Simulation summary

| compound | symmetry | case | theory | remark | result |
|---|---|---|---|---|---|
| amorphous SiO$_2$ slab terminated with OH at an areal density of 4.1 nm⁻² | - | etch step (*O)3SiF + HBr(g) → (*O)2SiBrF + *OH (HBr breaking the Si-O back bond), cleavage of the 1.63 Å bond of the Si initially coordinated by F at 1.56 Å and O at 1.61, 1.62 and 1.63 Å, cell area 1.45 nm² | rev-vdW-DF2//r2SCAN+rVV10 | not checked against measurements; one patch of a glass that a learned potential made; one site of one small amorphous model; the surface is metastable, as it has a lower form | energy of adsorption before reaction (negative = favourable) -0.52 eV; ΔE$_{rxn}$ from isolated reactants to product -0.86 eV; energy of reaction from isolated reactants to product at the most favorable site sampled -0.92 eV |
| metal-insulator-metal structure with Pt(111) electrodes and an amorphous Al$_2$O$_3$ dielectric | - | Al atom (bonded to 6 O at 1.86 to 2.12 Å; 3.4 Å into the amorphous Al2O3 from the electrode's outer plane) in a stack | r2SCAN ΔSCF | atoms' shifts narrowly missed their lab check; one small model of the interface; the shift's zero is unsure by a few tenths of an eV; the frozen core made Al's shifts 12% off in test molecules | core-level shift (CLS) of Al 2p from its mean binding energy in amorphous Al$_2$O$_3$ between 3 and 5.5 Å from the metal 0.34 eV |
| Rh | Fm$\bar{3}$m | substitutional Y on the Rh site at the (111) intrinsic stacking fault | RPBE on r2SCAN geometries | not checked against measurements | E$_{seg}$ at the site nearest the fault plane, negative for binding -0.207 eV |
| gas-phase dissociation Sc(OMe)2 → Sc(OMe) + OCH3 | - | - | ωB97M-V//ωB97X-D3(BJ) | not checked against measurements | BDE at 0 K 4.48 eV |
| adsorbed CH$_3$OH on Si-terminated NbSi$_2$(10$\bar{1}$2) | - | - | optB88-vdW//rev-vdW-DF2 | the same calculation in rev-vdW-DF2 missed its lab check | ΔE$_{ads}$ (negative for stable adsorption) -0.63 eV; energy of formation from CH$_4$(g), H$_2$O(g) and H$_2$(g) 0.52 eV |
| surface reaction HCO_ads → CH_ads + O_ads on CoSi(100), Co/Si termination | - | - | harmonic transition-state theory on rev-vdW-DF2 | this method missed its lab check on barriers | lg(k$_{fwd}$/s⁻¹) at 200 °C 4.5; lg(k$_{fwd}$/s⁻¹) at 300 °C 6.0; lg(k$_{fwd}$/s⁻¹) at 400 °C 7.0; log₁₀(k_−1/s⁻¹), reverse step, per site with θ = 1 for each reacting adsorbate, T = 300 °C 2.5 |
| RuAl | Pm-3m | interstitial C, most stable site, C next to 2 Al and 4 Ru | r2SCAN meta-GGA | rough, from a coarse k-mesh | Ω$_{rel}$ 8.6 Å3 |
| breakdown of Al(CH$_2$CHCH$_2$)I$_2$ already adsorbed on Al/Rh-terminated RhAl(110) into AlI$_2$* and CH$_2$CHCH$_2$* | - | - | harmonic transition-state theory on r2SCAN+rVV10//rev-vdW-DF2 | the same calculation in rev-vdW-DF2 missed its lab check on barriers | lg(k$_{fwd}$/s⁻¹) at 200 °C -0.7; lg(k$_{fwd}$/s⁻¹) at 300 °C 1.8; lg(k$_{fwd}$/s⁻¹) at 400 °C 3.5; log10 of the reactive sticking probability at 300 °C 0.0 |